* AgHg₄F₁₀ [C2/m]: DFT (r2SCAN) ΔH_f -1.54 eV atom⁻¹
* Ca8Pt2Sn [C2/m]: DFT (r2SCAN) ΔH_f -0.61 eV atom⁻¹
* Tc₂O₃F₃ [R3̄]: DFT (r2SCAN) ΔH_f -1.99 eV atom⁻¹
* Tl2FePu3O12 [C2/m]: DFT (r2SCAN) ΔH_f -2.11 eV atom⁻¹
* TaV₅ [P6₃/mmc]: DFT (r2SCAN) ΔH_f 0.00 eV atom⁻¹
* TlCu2MnTe4 [I-42m]: r2SCAN+rVV10 ΔH_f -0.21 eV atom⁻¹
* Tl₃NpBr₂F₆ [P3̄m1]: DFT (r2SCAN) ΔH_f -2.46 eV atom⁻¹
* SnGeCl4 [C2/m]: r2SCAN+rVV10 ΔH_f -0.99 eV atom⁻¹
* La₅Ga₂ [Ibam]: DFT (r2SCAN) ΔH_f -0.39 eV atom⁻¹
* ZrCuB [Cmcm]: DFT (r2SCAN) ΔH_f -0.58 eV atom⁻¹
* BaCeCl₆ [C2/m]: r2SCAN+rVV10 ΔH_f -2.51 eV atom⁻¹
* V₂Cl₃F [C2/m]: r2SCAN+U+rVV10 ΔH_f -1.91 eV atom⁻¹
* Fr₂WF₇ [C2/c]: r2SCAN+U ΔH_f -2.97 eV atom⁻¹
* KNa4Cu3Cl12 [Im-3]: DFT (r2SCAN) ΔH_f -1.36 eV atom⁻¹
* C16H21NOTi [P-1]: r2SCAN+rVV10 ΔH_f -0.12 eV atom⁻¹
* C₆H₁₄Cl₂Na₂O₉S₂ [C2/c]: r2SCAN+rVV10 ΔH_f -0.84 eV atom⁻¹
* LiBeSb [P6₃mc]: DFT (r2SCAN) ΔH_f -0.33 eV atom⁻¹
* La₂SbSe [P4/mmm]: r2SCAN+rVV10 ΔH_f -1.89 eV atom⁻¹
* V3O2F5 [Immm]: r2SCAN+U ΔH_f -2.87 eV atom⁻¹
* TlAgTe [Pnma]: r2SCAN+rVV10 ΔH_f -0.24 eV atom⁻¹; vs measured: formation enthalpy = -63.6 kJ/mol (298 K, EMF)
* KPtPaTe3 [Cmcm]: r2SCAN+rVV10 ΔH_f -1.00 eV atom⁻¹
* weberite-type Ag₂NiCrF₇: r2SCAN+U ΔH_f -2.18 eV atom⁻¹
* C₆H₅IO [P2₁2₁2₁]: r2SCAN+rVV10 ΔH_f -0.12 eV atom⁻¹
* Rb₂LuSi₄O₁₀F [P2₁/m]: DFT (r2SCAN) ΔH_f -3.13 eV atom⁻¹
* La₃Ni₇Rh₂ [R3̄m]: DFT (r2SCAN) ΔH_f -0.30 eV atom⁻¹
* ScMnP [Pnma]: DFT (r2SCAN) ΔH_f -1.10 eV atom⁻¹
* CsLa(SeO₄)₂ [P3̄]: DFT (r2SCAN) ΔH_f -1.69 eV atom⁻¹
* Ca5Sn2 [Ibam]: DFT (r2SCAN) ΔH_f -0.60 eV atom⁻¹
* HfTi₂NiPd₃As₄ [Pm]: DFT (r2SCAN) ΔH_f -0.78 eV atom⁻¹
* Mg₃CuGa₂ [Pnma]: DFT (r2SCAN) ΔH_f -0.15 eV atom⁻¹
* Rh₃PtZn₄ [P4/mmm]: DFT (r2SCAN) ΔH_f -0.50 eV atom⁻¹
* Ba₃LaHf₂O₉ [P3̄m1]: DFT (r2SCAN) ΔH_f -3.33 eV atom⁻¹